DFT results

| compound | space group | system | theory | remark | result |
|---|---|---|---|---|---|
| wollastonite-type CaGeO₃ | - | H interstitial (Hᵢ) | DD-RSH-CAM | - | transition level ε(1+/1-) measured from the VBM 5.83 eV; transition level ε(1+/1-) measured down from the CBM 2.09 eV |
| rutile TiO₂ | - | Zn substituting for Ti (Zn(Ti)) | DD-RSH-CAM | - | transition level ε(1-/2-) measured from the VBM 1.04 eV; transition level ε(1-/2-) measured down from the CBM 3.03 eV |
| TiSiO4 | F-43m | (110) surface, ending in O over TiSiO2, from the bulk band edges | DFT-r2SCAN | - | ionisation energy 9.32 eV |
| BaCaSn | Pnma | (001) surface, ending in Ba over Sn, from the bulk band edges | DFT-HSE06 | - | ionisation energy 2.50 eV |
| tetragonal Cd₂GeSiP₄ | I4̄ | neutral P vacancy (V(P)), P-rich regime | DFT-r2SCAN | - | energy of formation with atoms fixed at their unrelaxed positions 2.91 eV; Δμ_tot 1 μ_B |
| tetragonal Zr₂Co₂In(201) surface | P4/mbm | top layer Co, then Zr | DFT-r2SCAN | - | change in distance of the outermost Co atoms from the slab midplane on relaxation -0.16 Å |
| monoclinic KBaYSi₂O₇ | P2₁/c | Na substituting for Ba (Na(Ba)) | r2SCAN with HSE06 band edges | further charges may be stable | no. of unpaired electrons for defect charge 0 1; no. of unpaired electrons for defect charge -1 0.00 |
| ZnO0.979Te0.021 | P63mc | random alloy | DFT-HSE06 | - | calculated energy gap including spin-orbit interaction 1.71 eV |